Simulation summary

crystal & space group & case & theory & work function φ [eV] \\
\hline
L12 Fe3Ge & - & (110) face & DFT (r2SCAN) & 4.03 \\
orthorhombic NV3 & C2221 & (101) face & DFT (r2SCAN) & 3.90 \\